Simulation summary

Q: What does DFT (PBE) give for tetragonal Ge2Si (space group I4/mmm)?
A: The volume per atom is 19 A^3/atom.

Q: What does DFT (PBE) give for orthorhombic CaO6SrZr2 (space group Amm2)?
A: The volume per atom is 14 A^3/atom.

Q: What does r2SCAN+D3(BJ) give for tetragonal AgCuIn4 (space group I422) (+3% axial strain in the [001] direction)?
A: The volume per atom is 21 A^3/atom.

Q: What does DFT (PBEsol) give for orthorhombic AlH2ScTe2 (space group Pmm2) (pressure: 8 GPa)?
A: The volume per atom is 15 A^3/atom.

Task: estimate the RPBE result for tetragonal Bi4Ca2HfMn (space group P-4m2).
Answer: volume per atom 30 A^3/atom

Task: estimate the r2SCAN meta-GGA result for monoclinic Cd4PbSe5 (space group C2/m).
Answer: volume per atom 24 A^3/atom

Q: What does MACE-MPA-0+D3(BJ) (machine-learned potential) give for Ga3AlO6 (space group Cm)?
A: The volume per atom is 10 A^3/atom.

Q: What does MACE-MPA-0 (machine-learned potential) give for monoclinic Cu7InO4 (space group C2/m) (-3% biaxial strain parallel to (100))?
A: The volume per atom is 14 A^3/atom.